Computed values

- Sr₂TaVO₆ (#12): r2SCAN+U V/N 12.5 Å³/atom
- Ca₃CoNi₈ (#166): r2SCAN meta-GGA calculated bandgap energy 0.00 eV